Calculated properties

Crystal; Space group; Theory; Remark; Surface energy [J/m²]
(101̄4) NiAlCrGeO₆ surface; R3; r2SCAN+U; may be polar; 1.67